First-principles data

Ca₃BaO₄ in Cmmm
functional: HSE06
calculated minimum direct band gap: 4.393 eV

TlLi₂AsS₄ in I4̄2m
functional: HSE06
calculated minimum direct band gap: 2.488 eV
median optical transition energy E_med: 6.777 eV

Zn₃Hg₄Te₇ in R3m, R3m ordering, 29% unlike pairs
functional: HSE06
calculated minimum direct band gap: 0.499 eV

ZnCd₃SeTe₃ in P3m1
functional: MS2
calculated minimum direct band gap: 0.755 eV